Calculated properties

Crystal & Case & Theory & Remark & Bond dissociation energy at 0 K [eV] \\
\hline
As(NH$_{2}$) → As + NH$_{2}$ (gas phase) & - & PBE0-D3(BJ)//ωB97X-D3(BJ) & not checked against measurements; a ground state's spin is unsure & 2.64 \\
reaction HCOOH(g) → O$_{2}$CH(g) + H(g) & parent molecule: formic acid & CCSD(T)//ωB97X-D3(BJ) & not checked against measurements & 4.83 \\
unimolecular gas-phase decomposition of AsH$_{2}$(NCO) to AsH$_{2}$ + NCO & - & r2SCAN-D4//ωB97X-D3(BJ) & not checked against measurements & 3.04 \\
the gas-phase dissociation tBuI → tBu + I & parent molecule: tert-butyl iodide & CCSD(T)//ωB97X-D3(BJ) & not checked against measurements & 2.30 \\
reaction WCl$_{2}$Br$_{3}$(g) → WClBr$_{3}$(g) + Cl(g) & - & B2GP-PLYP-D3(BJ)//ωB97X-D3(BJ) & not checked against measurements & 2.83 \\
reaction RuF(CO)$_{3}$(g) → Ru(CO)$_{3}$(g) + F(g) & - & PBE0-D3(BJ)//ωB97X-D3(BJ) & not checked against measurements & 4.13 \\
gas-phase dissociation TMDSO → CH3SiH(O)CH3 + SiHMe2 & parent molecule: 1,1,3,3-tetramethyldisiloxane & PBE0-D3(BJ)//ωB97X-D3(BJ) & not checked against measurements & 5.48 \\
reaction Mo(CF$_{3}$)F$_{5}$(g) → Mo(CF$_{3}$)F$_{4}$(g) + F(g) & - & B2GP-PLYP-D3(BJ)//ωB97X-D3(BJ) & not checked against measurements & 3.48 \\
gas-phase dissociation CF2=C=CF2 → C3F3 + F & parent molecule: tetrafluoroallene & ωB97M-V//ωB97X-D3(BJ) & not checked against measurements & 5.14 \\
the gas-phase dissociation HCNH → NH + CH & parent molecule: iminomethyl radical & CCSD(T)//ωB97X-D3(BJ) & not checked against measurements & 6.89 \\
reaction Si(SiH$_{3}$)F(g) → Si(SiH$_{3}$)(g) + F(g) & - & ωB97M-V//ωB97X-D3(BJ) & not checked against measurements & 6.04 \\
gas-phase dissociation SnCl(OEt) → Sn(OEt) + Cl & - & B2GP-PLYP-D3(BJ)//ωB97X-D3(BJ) & not checked against measurements & 4.17 \\
gas-phase dissociation Ru(MeCp)H → RuH + MeCp & - & r2SCAN-D4//ωB97X-D3(BJ) & not checked against measurements & 3.65 \\
reaction RuOBr$_{3}$(g) → RuBr$_{3}$(g) + O(g) & - & PBE0-D3(BJ)//ωB97X-D3(BJ) & not checked against measurements & 4.09 \\
the gas-phase dissociation ZrCl4(NH3) → ZrCl4 + NH3 & - & r2SCAN-D4//ωB97X-D3(BJ) & not checked against measurements & 0.90 \\
gas-phase dissociation Ru(allyl)(CO) → Ru(allyl) + CO & - & PBE0-D3(BJ)//ωB97X-D3(BJ) & not checked against measurements & 2.33 \\
gas-phase dissociation SiMeCl2 → SiMeCl + Cl & - & PBE0-D3(BJ)//ωB97X-D3(BJ) & not checked against measurements & 3.53 \\
reaction WH$_{2}$F$_{3}$(g) → WHF$_{3}$(g) + H(g) & - & ωB97M-V//ωB97X-D3(BJ) & not checked against measurements & 2.11 \\
unimolecular gas-phase decomposition of MgF(OH) to MgF + OH & - & PBE0-D3(BJ)//ωB97X-D3(BJ) & not checked against measurements & 4.38 \\
the gas-phase dissociation LaCp → La + Cp & - & ωB97M-V//ωB97X-D3(BJ) & not checked against measurements; a ground state's spin is unsure; spin-contaminated; an atom's spin-orbit lowering may be too small & 4.09 \\
dissociation of gaseous CuBr into Cu and Br atoms & - & r2SCAN-D4//ωB97X-D3(BJ) & not checked against measurements; includes a large, rough spin-orbit shift & 3.33 \\
gas-phase dissociation As(SiMe3)Cl2 → AsCl2 + SiMe3 & - & ωB97M-V//ωB97X-D3(BJ) & not checked against measurements & 2.80 \\
unimolecular gas-phase decomposition of SiCl$_{2}$(SH) to SiCl$_{2}$ + SH & - & ωB97M-V//ωB97X-D3(BJ) & not checked against measurements & 1.87 \\
gas-phase dissociation SiMe3(dmp) → SiMe3 + dmp & dmp: 3-dimethylaminopropyl & B2GP-PLYP-D3(BJ)//ωB97X-D3(BJ) & not checked against measurements & 3.75 \\
gas-phase dissociation Sn(CH2SiMe3)Cl3 → SnCl3 + CH2SiMe3 & - & PBE0-D3(BJ)//ωB97X-D3(BJ) & not checked against measurements & 2.92 \\
the gas-phase dissociation SiH3(Me-amd) → SiH2(Me-amd) + H & Me-amd: N,N'-dimethylacetamidinato & r2SCAN-D4//ωB97X-D3(BJ) & not checked against measurements & 3.66 \\
reaction WSCl$_{2}$(g) → WCl$_{2}$(g) + S(g) & - & CCSD(T)//ωB97X-D3(BJ) & not checked against measurements; a ground state's spin is unsure & 5.56 \\
gas-phase dissociation Ti(C5Me5) → Ti + C5Me5 & - & r2SCAN-D4//ωB97X-D3(BJ) & not checked against measurements; a ground state's spin is unsure & 3.83 \\
gas-phase dissociation MoCl4(PMe3)2 → MoCl3(PMe3)2 + Cl & - & B2GP-PLYP-D3(BJ)//ωB97X-D3(BJ) & not checked against measurements & 3.32 \\
the gas-phase dissociation Ga(OSiH3) → Ga + SiH3O & - & B2GP-PLYP-D3(BJ)//ωB97X-D3(BJ) & not checked against measurements & 5.15 \\
unimolecular gas-phase decomposition of MnCl(CO)$_{2}$ to MnCl(CO) + CO & - & B2GP-PLYP-D3(BJ)//ωB97X-D3(BJ) & not checked against measurements; spin-contaminated & 0.68 \\
reaction C$_{2}$F$_{3}$I(g) → C$_{2}$F$_{3}$(g) + I(g) & parent molecule: trifluoroiodoethylene & ωB97M-V//ωB97X-D3(BJ) & not checked against measurements & 2.87 \\